At the r2SCAN with semicore states level, an O atom (bonded to 2 Ga and 1 Zn at 1.81 to 2.04 Å) in amorphous InGaZnO4 of low density (4.75 g/cm³) (defect-free, quenched sample 4) (remark: such values missed their lab check; a learned potential made the glass; the sign means little, as η is near 1) shows a ¹⁷O quadrupolar coupling constant C_Q of -3.33 MHz.